At the r²SCAN+D3(BJ)-ATM level, K2S3 [Cmc21] (+1.5% biaxial strain in the (001) plane) shows a lowest ω_opt(Γ) (< 0 if imaginary) of 63.44 cm⁻¹, a mean electronic dielectric constant ε∞ of 3.774 and an isotropically averaged refractive index n(λ → ∞) of 1.943.
At the PET-OMat-S (machine-learned potential) level, hexagonal K3ClBr2 [P-6m2] shows a lowest ω_opt(Γ) (< 0 if imaginary) of 41.08 cm⁻¹.
At the PBE+D3 level, trigonal Cd2SeTe [P3m1] shows a lowest ω_opt(Γ) (< 0 if imaginary) of 28.92 cm⁻¹.
At the DFT-PBEsol level, α-germanium monotelluride shows a lowest ω_opt(Γ) (< 0 if imaginary) of 77.84 cm⁻¹.